Task: estimate the ωB97X-D3(BJ) result for gaseous Zr(iPr)(OMe)3 (name: isopropyltrimethoxozirconium).
Answer: centre-to-ligand Zr–C distance 2.232 Å, centre-to-ligand Zr–O distance 1.929 Å, smallest C–Zr–O valence angle 104 degrees, largest carbon–zirconium–oxygen bond angle 105 degrees and bond angle ∠(O–Zr–O) 114 degrees